DFT results

formula & symmetry & case & functional & remark & result \\
\hline
molybdenum trioxide-II & No. 11 & - & r2SCAN+rVV10 & - & lowest zone-center optical phonon frequency (negative if imaginary) 99.18 cm-1 \\
B$_4$Al$_2$N$_5$P & No. 156 & - & DFT-LDA & doubtful & D(E) averaged from about 0.4 eV below to about 0.4 eV above E$_F$ 0.065 states/eV per atom \\
MnAuP & No. 189 & - & SevenNet-l3i5 (machine-learned potential) & doubtful: it relaxed to a cell whose proportions differ from the given one's by over 8% & lowest zone-center optical phonon frequency (negative if imaginary) -166.5 cm-1 \\
germanium telluride (GeTe) & - & 2D sheet & HSE06@PBE & - & theoretical band gap 0.88 eV \\
Cu3Au-type Pt$_3$Sn & - & - & DFT (PBEsol) & - & D(E) averaged from about 0.2 eV below to about 0.2 eV above E$_F$ 0.296 states/eV per atom; average v$_F$ 3.160 10⁵ m/s; Voigt–Reuss–Hill shear modulus 69.36 GPa; isotropic Young's modulus in the Voigt–Reuss–Hill (VRH) scheme 189.2 GPa; elastic stiffness c11 307.1 GPa; elastic stiffness c12 193.5 GPa \\
tungsten ditelluride (WTe$_2$) & - & 2D sheet & HSE06@PBE & - & ionization potential (IP) 4.82 eV \\
MnPtTe2 & P-3m1 & - & RPBE & - & D(E) averaged from about 0.2 eV below to about 0.2 eV above E$_F$ 0.566 states/eV per atom; average v$_F$ 5.763 10⁵ m/s; spin polarization P close to the Fermi level -7.02 %; largest local spin magnetic moment μ$_{spin}$ 3.788 Bohr magnetons \\
Ti$_3$VO$_6$ & No. 6 & ε_[010] = +1%, uniaxial & DFT (PBEsol) & - & theoretical band gap 0.00 eV \\
BeZnSeTe & No. 156 & under biaxial strain of +0.75% in the (0001) plane & DFT (PBE) & doubtful & ε$_s$ 9.7 \\
ordered Ge$_{0.5}$Si$_{0.5}$O$_2$ & No. 82 & (110) in-plane biaxial strain of +2.4%, no out-of-plane cell relaxation & revTPSS & - & electron effective mass m* 0.56 mₑ \\
Mn$_4$Co$_4$CN & No. 123 & P = 1.5 GPa & r2SCAN meta-GGA & doubtful & average volume per atom 11.3 A^3/atom \\
ordered Ge$_{0.25}$Si$_{0.75}$O$_2$ & No. 115 & - & r2SCAN meta-GGA & - & average volume per atom 17.8 A^3/atom \\